* cluster of 4 In atoms on a 1L h-BN sheet, lowest-lying isomer found, unreacted with the support: rev-vdW-DF2 (remark: the same calculation in r2SCAN+rVV10 missed its lab check) cluster binding energy per atom vs. separated adatoms on the surface (positive = bound) 1.08 eV, reaction energy for cluster(N) → cluster(N−1) + isolated adatom, all adsorbed 1.81 eV, mean adsorption energy per atom relative to free atoms (positive = exothermic) 1.37 eV, fragmentation energy into adsorbed clusters of 2 and 2 atoms 1.84 eV
* aqueous half-reaction [Cu(CH2N5)2(H2O)3] + e⁻ ⇌ [Cu(CH2N5)2]⁻ + 3 H2O, ligand, in any protonation state: 5-aminotetrazolate: PBE0-D3(BJ)/SMD//B3LYP-D4 with 12 explicit outer waters (remark: the method's mean absolute error on like measurements is 0.19 V) standard-state reduction potential referenced to SHE 0.64 V